PBE0-D3(BJ) on r²SCAN+rVV10 geometries gives one Xe atom in non-crystalline TiSi2O6 (at one cell's bottleneck, in a ring of 4 Ti, 4 Si and 8 O atoms, centred 1.49 Å from the nearest atom of the undisturbed glass, closest contact Xe to O 2.76 Å) (remark: not checked against measurements; a learned potential made the glass; bonds of the glass change; counted from a lower form of the glass) an overall diffusion barrier along the optimal minimum-energy path (MEP) through the glass, referenced to the lowest-energy site of 2.44 eV.
rev-vdW-DF2 on r²SCAN+rVV10 geometries gives one CH4 molecule in non-crystalline GeSe2 (remark: not checked against measurements; a learned potential made the glass; in some cells the gas only turns or shifts at the saddle, or the barrier is only a lower bound for its path, or a lower path may be missing, or counted from a lower form of the glass) a median diffusion activation energy ED (5 cells, maximum along the most favourable pathway through the glass, measured from the most stable site) of 1.08 eV.